{"compound": "Cr1 O6 Ra2 Ta1", "space_group": "Fm3̄m, No. 225", "method": "HSE", "computed lowest direct bandgap [eV]": 4.18, "volumetric mass density [g/cm3]": 9.61}
{"compound": "Cl12 Fe3 K4", "space_group": "I4/mmm, No. 139", "method": "r2SCAN+U+rVV10", "formation energy [eV atom⁻¹]": -1.59}